{"formula": "Al7GaP7As", "sg": "Cm", "xc": "DFT-r2SCAN", "lattice constant a [Å]": 25.50, "lattice constant b [Å]": 3.889, "lattice constant c [Å]": 6.736}